Computed values

monoclinic hafnium oxide (space group No. 14), N–N defect pair (N_O–N_O), in its lowest form at each charge
functional: DFT (r2SCAN)
remark: the supercell may bias an open shell's anisotropy; not checked against measurements
algebraically smallest eigenvalue of Pij, the elastic dipole tensor, in the +3 charge state with EF at the valence-band edge (positive if the crystal expands): 0.4 eV
middle eigenvalue of the elastic dipole tensor, charge state +3, EF at the valence band maximum (positive for lattice expansion): 8.0 eV
largest principal elastic dipole component, q = +3, Fermi level referenced to and set at the VBM (positive sign for lattice dilation): 8.8 eV

amorphous In-Ga-Zn-O (In:Ga:Zn = 1:4:1), O atom (bonded to 1 In, 1 Ga and 1 Zn; 3.63 Å from the defect) at an O vacancy holding one H (charge +1; as H on metal; the missing O was bonded to 1 In, 1 Ga and 2 Zn; nearest metals Zn at 1.9 Å, Zn at 1.9 Å, In at 2.2 Å, Ga at 2.5 Å and Ga at 3.6 Å)
functional: DFT (r2SCAN)
remark: not checked against measurements; a learned potential made the glass; without the cell's charged background, about 0.2 eV higher per unit of positive charge; with the core hole its sign may differ
initial-state O 1s core-level binding energy shift relative to the O average in the defect-free film: -0.33 eV
initial-state chemical shift of the O 1s XPS binding energy from the same atom's defect-free value: 0.05 eV